compound; case; theory; remark; standard deviation of the defect formation energy across sites (q = -1) [eV]
Cl interstitial in low-density amorphous InGaZnO₄ (5.24 g/cm³); E_F at the CBM, referenced to ½Cl₂; HISS; "a learned potential made the glass; not checked against measurements"; 0.28